DFT results

Task: estimate the r2SCAN meta-GGA result for Cu2Ge [P-62m].
Answer: average partial charge on copper by Bader partitioning 0.10 e and average partial charge on germanium by Bader partitioning -0.19 e

Q: What does r2SCAN meta-GGA give for tetragonal YSc2Zn3 intermetallic [P4/mmm, #123]?
A: The average partial charge on yttrium by Bader partitioning is 1.46 e, the average partial charge on scandium by Bader partitioning is 1.45 e and the average partial charge on zinc by Bader partitioning is -1.45 e.

Q: What does r2SCAN+rVV10 give for monoclinic K2YBiTe4 (potassium yttrium bismuth telluride) [P2/m, #10]?
A: The average partial charge on potassium by Bader partitioning is 0.79 e, the average partial charge on yttrium by Bader partitioning is 1.89 e, the average partial charge on bismuth by Bader partitioning is 0.91 e and the average partial charge on tellurium by Bader partitioning is -1.10 e.

Q: What does r2SCAN meta-GGA give for tetragonal Nb3Mn2Fe intermetallic [P4/mmm, #123]?
A: The average partial charge on niobium by Bader partitioning is 0.73 e, the average partial charge on manganese by Bader partitioning is -0.72 e and the average partial charge on iron by Bader partitioning is -0.76 e.

Task: estimate the r2SCAN meta-GGA result for orthorhombic WPd3 intermetallic [Pmmn, #59].
Answer: average partial charge on tungsten by Bader partitioning 1.13 e and average partial charge on palladium by Bader partitioning -0.38 e

Task: estimate the r2SCAN+rVV10 result for K2Sm2USe6 [C2/m].
Answer: average partial charge on potassium by Bader partitioning 0.82 e, average partial charge on samarium by Bader partitioning 1.87 e, average partial charge on uranium by Bader partitioning 2.01 e and average partial charge on selenium by Bader partitioning -1.23 e

Task: estimate the r2SCAN+U+rVV10 result for cubic Cs2NaCrCl6 (cesium sodium chromium chloride) [Fm-3m, #225].
Answer: average partial charge on cesium by Bader partitioning 0.87 e, average partial charge on sodium by Bader partitioning 0.89 e, average partial charge on chromium by Bader partitioning 1.69 e and average partial charge on chlorine by Bader partitioning -0.72 e

Q: What does r2SCAN meta-GGA give for orthorhombic YCu3 intermetallic [Pmmn, #59]?
A: The average partial charge on yttrium by Bader partitioning is 1.69 e and the average partial charge on copper by Bader partitioning is -0.56 e.

Q: What does r2SCAN meta-GGA give for ZrO2 [C2/m]?
A: The average partial charge on zirconium by Bader partitioning is 2.67 e and the average partial charge on oxygen by Bader partitioning is -1.34 e.

Task: estimate the r2SCAN meta-GGA result for orthorhombic La2Co5Ga4 intermetallic [Fmmm, #69].
Answer: average partial charge on lanthanum by Bader partitioning 1.49 e, average partial charge on cobalt by Bader partitioning -0.42 e and average partial charge on gallium by Bader partitioning -0.23 e

Task: estimate the r2SCAN meta-GGA result for orthorhombic Sc4AuS2 (scandium gold sulfide) [Cmcm, #63].
Answer: average partial charge on scandium by Bader partitioning 1.47 e, average partial charge on gold by Bader partitioning -2.48 e and average partial charge on sulfur by Bader partitioning -1.70 e

Task: estimate the r2SCAN meta-GGA result for monoclinic Co6Ni3Ir intermetallic [P2_1/m, #11].
Answer: average partial charge on cobalt by Bader partitioning 0.18 e, average partial charge on nickel by Bader partitioning -0.11 e and average partial charge on iridium by Bader partitioning -0.73 e

Q: What does r2SCAN meta-GGA give for rhombohedral Ti8C3ON3 [R-3m, #166]?
A: The average partial charge on titanium by Bader partitioning is 1.62 e, the average partial charge on carbon by Bader partitioning is -2.02 e, the average partial charge on oxygen by Bader partitioning is -1.43 e and the average partial charge on nitrogen by Bader partitioning is -1.83 e.

Q: What does r2SCAN+rVV10 give for tetragonal KLiLaTe4 (potassium lithium lanthanum telluride) [P4/nmm, #129]?
A: The average partial charge on potassium by Bader partitioning is 0.79 e, the average partial charge on lithium by Bader partitioning is 0.87 e, the average partial charge on lanthanum by Bader partitioning is 1.69 e and the average partial charge on tellurium by Bader partitioning is -0.84 e.

Q: What does r2SCAN+rVV10 give for orthorhombic Sr2USe4 (strontium uranium selenide) [Pbam, #55]?
A: The average partial charge on strontium by Bader partitioning is 1.52 e, the average partial charge on uranium by Bader partitioning is 2.01 e and the average partial charge on selenium by Bader partitioning is -1.26 e.

Q: What does r2SCAN+rVV10 give for monoclinic Cs2Pb3S4 (cesium lead sulfide) [C2/c, #15]?
A: The average partial charge on cesium by Bader partitioning is 0.80 e, the average partial charge on lead by Bader partitioning is 0.91 e and the average partial charge on sulfur by Bader partitioning is -1.08 e.

Task: estimate the r2SCAN meta-GGA result for hexagonal BaTaS3 (barium tantalum sulfide) [P6_3/mmc, #194].
Answer: average partial charge on barium by Bader partitioning 1.57 e, average partial charge on tantalum by Bader partitioning 1.93 e and average partial charge on sulfur by Bader partitioning -1.17 e

Task: estimate the r2SCAN+rVV10 result for triclinic AuPaCl6 (gold protactinium chloride) [P-1, #2].
Answer: average partial charge on gold by Bader partitioning 0.39 e, average partial charge on protactinium by Bader partitioning 2.64 e and average partial charge on chlorine by Bader partitioning -0.50 e

Q: What does r2SCAN meta-GGA give for orthorhombic Ba2HgF8 (barium mercury fluoride) [Immm, #71]?
A: The average partial charge on barium by Bader partitioning is 1.74 e, the average partial charge on mercury by Bader partitioning is 1.79 e and the average partial charge on fluorine by Bader partitioning is -0.66 e.

Task: estimate the r2SCAN+rVV10 result for monoclinic Cs2SiSe3 [C2/m, #12].
Answer: average partial charge on cesium by Bader partitioning 0.80 e, average partial charge on silicon by Bader partitioning 2.22 e and average partial charge on selenium by Bader partitioning -1.27 e

Task: estimate the r2SCAN+U result for CuMn2(AsO4)2 [P-1].
Answer: average partial charge on copper by Bader partitioning 1.24 e, average partial charge on manganese by Bader partitioning 1.59 e, average partial charge on arsenic by Bader partitioning 2.82 e and average partial charge on oxygen by Bader partitioning -1.26 e

Task: estimate the r2SCAN meta-GGA result for ScMg4Pt15 [P4/mmm].
Answer: average partial charge on scandium by Bader partitioning 1.71 e, average partial charge on magnesium by Bader partitioning 1.66 e and average partial charge on platinum by Bader partitioning -0.56 e

Task: estimate the r2SCAN meta-GGA result for cubic K6Na14MgTl18 intermetallic [Pm-3, #200].
Answer: average partial charge on potassium by Bader partitioning 0.71 e, average partial charge on sodium by Bader partitioning 0.76 e, average partial charge on magnesium by Bader partitioning 1.51 e and average partial charge on thallium by Bader partitioning -0.91 e

Q: What does r2SCAN meta-GGA give for rhombohedral ScPt2Zn2Ga2 intermetallic [R-3m, #166]?
A: The average partial charge on scandium by Bader partitioning is 1.58 e, the average partial charge on platinum by Bader partitioning is -1.49 e, the average partial charge on zinc by Bader partitioning is 0.24 e and the average partial charge on gallium by Bader partitioning is 0.46 e.

Q: What does r2SCAN meta-GGA give for hexagonal ZrTiCSb [P-6m2, #187]?
A: The average partial charge on zirconium by Bader partitioning is 1.60 e, the average partial charge on titanium by Bader partitioning is 1.53 e, the average partial charge on carbon by Bader partitioning is -2.14 e and the average partial charge on antimony by Bader partitioning is -0.99 e.

Q: What does r2SCAN meta-GGA give for tetragonal Mn3Rh12Ir intermetallic [P4/mmm, #123]?
A: The average partial charge on manganese by Bader partitioning is 0.91 e, the average partial charge on rhodium by Bader partitioning is -0.22 e and the average partial charge on iridium by Bader partitioning is -0.13 e.

Task: estimate the r2SCAN meta-GGA result for rhombohedral FrBiF6 (francium bismuth fluoride) [R-3, #148].
Answer: average partial charge on francium by Bader partitioning 0.98 e, average partial charge on bismuth by Bader partitioning 3.01 e and average partial charge on fluorine by Bader partitioning -0.66 e

Task: estimate the r2SCAN meta-GGA result for Sc2Te [Immm].
Answer: average partial charge on scandium by Bader partitioning 0.83 e and average partial charge on tellurium by Bader partitioning -1.65 e

Task: estimate the r2SCAN meta-GGA result for tetragonal V2WMo intermetallic [P4/mmm, #123].
Answer: average partial charge on vanadium by Bader partitioning 0.69 e, average partial charge on tungsten by Bader partitioning -0.86 e and average partial charge on molybdenum by Bader partitioning -0.52 e

Q: What does r2SCAN meta-GGA give for monoclinic HfZr3Se6 (hafnium zirconium selenide) [C2/m, #12]?
A: The average partial charge on hafnium by Bader partitioning is 1.90 e, the average partial charge on zirconium by Bader partitioning is 1.80 e and the average partial charge on selenium by Bader partitioning is -1.22 e.

Task: estimate the r2SCAN+rVV10 result for triclinic C16H22Cl2N2O6PdS2 [P-1, #2].
Answer: average partial charge on nitrogen by Bader partitioning -1.28 e, average partial charge on hydrogen by Bader partitioning 0.15 e, average partial charge on palladium by Bader partitioning 0.75 e, average partial charge on carbon by Bader partitioning 0.29 e, average partial charge on oxygen by Bader partitioning -1.27 e and average partial charge on sulfur by Bader partitioning 1.26 e

Q: What does r2SCAN meta-GGA give for FeRu4Al5 [P4/mmm]?
A: The average partial charge on iron by Bader partitioning is -0.94 e, the average partial charge on ruthenium by Bader partitioning is -2.22 e and the average partial charge on aluminum by Bader partitioning is 1.97 e.